First-principles data

amorphous InGaZnO4 quenched at 270 K/ps, O atom (neighbours Zn at 1.96 Å (which has 4 O), Zn at 1.98 Å (4 O), In at 2.05 Å (4 O); 2.93 Å from the defect) at an O vacancy (charge +2; the missing O was bonded to 1 In and 2 Zn; nearest metals Zn at 1.9 Å, Zn at 2.3 Å, In at 2.4 Å, Zn at 3.3 Å and In at 3.3 Å)
functional: LAK with a full core hole on r²SCAN geometries
remark: such values missed their lab check; a learned potential made the glass
ΔE_onset (O K-edge XAS, relative to the same atom without the defect): -1.26 eV
E_centroid(with defect) − E_centroid(without defect) for the same atom's O K-edge absorption: 0.11 eV